Computed values

Q: What does r2SCAN on HSE06 geometries give for F on O's site next to Mg on In's site in bixbyite In2O3 (space group Ia-3) (charge +1, spin 1/2, on the In site with 6 O at a mean 2.18 Å, about C1 symmetry, nucleus: In with 6 O at 2.12 to 2.29 Å, 2.29 Å from the atom with the most spin)?
A: The quadrupole coupling eQVzz/h of ¹¹⁵In is 159 MHz and the net spin on the atom (in its Voronoi cell) is -0.005 electrons.

Q: What does r2SCAN on HSE06 geometries give for the vacancy-Al pair (V$_\text{In}$–Al$_\text{Zn}$) in InGaZnO$_{4}$ (indium gallium zinc oxide) (space group P2/m, No. 10) (Ga and Zn ordered in rows, charge -1, spin 1/2, on the In site with 6 O at a mean 2.19 Å, about Cs symmetry, nucleus: In with 6 O at 2.15 to 2.22 Å, 3.83 Å from the atom with the most spin)?
A: The quadrupole coupling eQVzz/h of ¹¹⁵In is 141 MHz and the net spin on the atom (in its Voronoi cell) is 0.000 electrons.